Calculated properties

A sheet of In2SeS (two layers, turned 180°, S over Se) was studied in PBE+D3(BJ) (remark: doubtful), where its electron affinity equals 4.38 eV.

Within r²SCAN, CuRuRhNiAl₄ in #25 (1 + 1 superlattice) is found to have a density of 7.028 g/cm³, a mean distance to the nearest neighbour of 2.530 Å, a lattice constant a of 2.990 Å, a lattice constant b of 4.140 Å, a lattice constant c of 8.285 Å and a mean distance from Ru to its 8 nearest neighbours of 2.547 Å.

Within PET-OMAD-S (machine-learned potential), ScGaN2 in P3m1 is found to have a volume of 12.8 Å³ per atom.

intermetallic PtNiCu in #156 was studied in PET-OMat-S (machine-learned potential), where its shear modulus (Hill average) equals 79.40 GPa, its Young's modulus (Hill average) equals 209.3 GPa, its elastic constant C11 equals 338.4 GPa, its elastic constant C12 equals 137.7 GPa, its elastic constant C13 equals 117.2 GPa and its elastic constant C33 equals 309.0 GPa.